| Crystal | Case | Method | Remark | Fermi level above the amorphous InGaZnO4 VBM at which charge states +2 and +1 have equal formation energy [eV] |
|---|---|---|---|---|
| substitutional W on an Ga site with added H near the amorphous SiO2/amorphous InGaZnO4 interface | z = 2.7 Å into amorphous InGaZnO4, with z = 0 at interface 1 | hybrid DFT (HSE06) | one site in one model; one charge is only metastable; the glass itself may hold the carrier; includes a wider rearrangement of the stack; this method missed its lab check | 2.77 |